AuMoV$_{2}$, (100)-oriented slab, roughly 9 angstroms thick, using the ordered phase's crystallographic axes, outermost gold atoms replaced by silver / PBEsol / density of states within about 0.2 eV of the Fermi energy 0.855 states/eV per atom / spin polarisation near the Fermi level 13.66 % / highest spin moment of any atom 1.887 Bohr magnetons
monoclinic Zn$_{2}$CdMgO$_{4}$ [P2/m] / r2SCAN / calculated largest E$_{g}$ near the Fermi energy 1.253 eV / calculated occupied-unoccupied gap 1.253 eV
orthorhombic W$_{5}$NbTa$_{3}$ [Imm2] / HSE06 / calculated band gap 0.00 eV
rhombohedral Ga$_{4}$InNAs$_{4}$(11$\bar{2}$0) [R3m], slab thickness = 7.8 Å / r2SCAN / calculated band gap 1.18 eV
MnAl6Si2 [P-62m], (10-10) surface, 11.8 Å film / PBEsol / E$_{surf}$ 1.09 J/m²
triclinic Ni$_{12}$P$_{5}$ [P$\bar{1}$] / BEEF-vdW / density of states within about 0.4 eV of the Fermi energy 0.550 states/eV per atom
tetragonal BiIn$_{2}$Mg [P4/mmm], germanium substitutional on indium, 1 out of 16 / r2SCAN (remark: doubtful: this method may have relaxed the cell to another structure than the given one) / density of states within about 0.4 eV of the Fermi energy 0.392 states/eV per atom
triclinic Al$_{2}$In$_{4}$P$_{5}$Sb [P1], silicon substitutional on phosphorus (site 5 of 5), 1 out of 10 / HSE06 (remark: doubtful: differences from other cells or methods may come from unequal k-meshes, smearings or other settings) / calculated largest E$_{g}$ near the Fermi energy 0.871 eV / total spin magnetic moment of the cell 0.000 Bohr magnetons / highest spin moment of any atom 0.000 Bohr magnetons
hexagonal Zn$_{3}$Cu$_{2}$Ca [P6/mmm] / MS-B86bl / density of states within about 0.4 eV of the Fermi energy 0.422 states/eV per atom
rhombohedral Al$_{2}$InBP$_{4}$ [R3m], silicon substitutional on aluminum (site 1 of 2), 1 out of 8 / r²SCAN+rVV10 / calculated largest E$_{g}$ near the Fermi energy 0.651 eV / calculated occupied-unoccupied gap 0.000 eV
Al4P3As [P3m1] / PBEsol / CBM effective mass 0.33 m₀
tetragonal Cu$_{3}$NiPt$_{2}$(001) [I4$_{1}$/amd], slab thickness = 22.0 Å / HSE06 (remark: doubtful: it includes the strain energy of another functional's geometry) / E$_{surf}$ 1.72 J/m²